Computed values

According to transition-state theory on HSE06-D3(BJ)//r2SCAN+rVV10 with a ωB97M-V cluster correction, the etch step (*Si)GeH2(OH) → *SiH + GeH(OH)(g) (GeH(OH) leaving) on H/Si(111) at a coverage of one H on every top-layer Si atom (in-plane cell area of 1.15 nm²) (remark: r2SCAN+rVV10 missed its lab check on barriers) has a log₁₀[k(25 °C)/s⁻¹] for the barrier-crossing step of -13.6, a log₁₀[k(250 °C)/s⁻¹] for the barrier-crossing step of -2.2 and a log₁₀[k(600 °C)/s⁻¹] for the barrier-crossing step of 3.9.